{"compound": "Cd2AsCl", "space_group": "R3m", "method": "RPBE", "remark": "doubtful: it relaxed to a cell whose proportions differ from the given one's by over 8%", "volume per atom [Å³/atom]": 35}